Simulation summary

single Ru adatom at a square-microfaceted A step of Ru(0001) whose edge has Mn in every third site by transition-state theory on PBEsol (remark: the same calculation in r2SCAN+rVV10 missed its lab check on barriers; the added element's arrangement is assumed) -> rate per path of hopping along the step's foot (25 °C) 6.5e-12 s⁻¹, rate per path of hopping along the step's foot (100 °C) 4.1e-07 s⁻¹, rate per path of hopping along the step's foot (250 °C) 0.12 s⁻¹, rate per path of hopping along the step's foot (400 °C) 130 s⁻¹
Pt/Rh(111) (single adatom, B step, triangular microfacet) by transition-state theory on RPBE with PBEsol's prefactor (remark: the same calculation in r2SCAN+rVV10 missed its lab check on barriers) -> rate per path of hopping along the step's foot (25 °C) 1.7 s⁻¹, rate per path of hopping along the step's foot (100 °C) 430 s⁻¹, rate per path of hopping along the step's foot (250 °C) 240000 s⁻¹, rate per path of hopping along the step's foot (400 °C) 7.8e+06 s⁻¹
Ir/Pt(111) (single adatom, B step, triangular microfacet) by transition-state theory on RPBE with PBEsol's prefactor (remark: the same calculation in r2SCAN+rVV10 missed its lab check on barriers; functionals disagree on its spin) -> rate per path of hopping along the step's foot (25 °C) 6.6 s⁻¹, rate per path of hopping along the step's foot (100 °C) 1300 s⁻¹, rate per path of hopping along the step's foot (250 °C) 530000 s⁻¹, rate per path of hopping along the step's foot (400 °C) 1.5e+07 s⁻¹